{"formula": "AgAuCl4", "sg": "No. 15", "case": "+2% biaxial strain in the (001) plane", "xc": "rVV10", "total energy per atom referenced to zero strain [meV per atom]": 1.062, "direction-averaged in-plane stress σ_ip (positive for tension) [GPa]": 0.327}
{"formula": "MgHgGe2As4", "sg": "No. 82", "case": "+2.4% uniaxial strain along [001]", "xc": "PET-OMAD-S (machine-learned potential)", "total energy per atom referenced to zero strain [meV per atom]": 1.761, "σ_uniaxial (tensile > 0) [GPa]": 0.972}
{"formula": "cubic CdSe", "sg": "No. 216", "case": "-1.6% uniaxial strain along [111]", "xc": "DFT (r2SCAN)", "total energy per atom referenced to zero strain [meV per atom]": 1.484, "σ_uniaxial (tensile > 0) [GPa]": -0.924}
{"formula": "inverse Heusler Fe2CoSi", "sg": "F-43m", "case": "+1.5% biaxial strain in the (001) plane, other dimensions held", "xc": "PET-OMat-S (machine-learned potential)", "total energy per atom referenced to zero strain [meV per atom]": 7.393, "direction-averaged in-plane stress σ_ip (positive for tension) [GPa]": 6.850}
{"formula": "Al3As2Sb", "sg": "No. 44", "case": "+1.5% biaxial strain in the (010) plane", "xc": "DFT-PBEsol", "total energy per atom referenced to zero strain [meV per atom]": 4.477, "direction-averaged in-plane stress σ_ip (positive for tension) [GPa]": 1.932}
{"formula": "AgZnPO4", "sg": "No. 82", "case": "-0.8% biaxial strain in the (001) plane", "xc": "r2SCAN+D3(BJ)", "total energy per atom referenced to zero strain [meV per atom]": 0.272, "direction-averaged in-plane stress σ_ip (positive for tension) [GPa]": -0.380}
{"formula": "chalcopyrite ZnGeP2", "case": "+0.5% biaxial strain in the (110) plane", "xc": "SevenNet-0 (machine-learned potential)", "total energy per atom referenced to zero strain [meV per atom]": 0.337, "direction-averaged in-plane stress σ_ip (positive for tension) [GPa]": 0.528}
{"formula": "BaYCuS3", "sg": "No. 63", "case": "+1.12% shear strain between [001] and [010]", "xc": "DFT (r2SCAN)", "total energy per atom referenced to zero strain [meV per atom]": 0.112, "shear stress σ_s [GPa]": 0.138}
{"formula": "hexagonal diamond Si", "sg": "P63/mmc", "case": "-1.5% biaxial strain in the (0001) plane", "xc": "DFT (r2SCAN)", "total energy per atom referenced to zero strain [meV per atom]": 7.028, "direction-averaged in-plane stress σ_ip (positive for tension) [GPa]": -3.818}
{"formula": "chalcopyrite MgSiN2", "sg": "I-42d", "case": "+1.5% uniaxial strain along [110]", "xc": "DFT (r2SCAN)", "total energy per atom referenced to zero strain [meV per atom]": 1.462, "σ_uniaxial (tensile > 0) [GPa]": 3.019}
{"formula": "MgZn3O4", "sg": "P-43m", "case": "-3% uniaxial strain along [001]", "xc": "WC", "total energy per atom referenced to zero strain [meV per atom]": 1.558, "σ_uniaxial (tensile > 0) [GPa]": -0.996}
{"formula": "Au", "sg": "Fm-3m", "case": "-0.75% uniaxial strain along [111]", "xc": "PET-OMat-S (machine-learned potential)", "total energy per atom referenced to zero strain [meV per atom]": 0.039, "σ_uniaxial (tensile > 0) [GPa]": -0.086}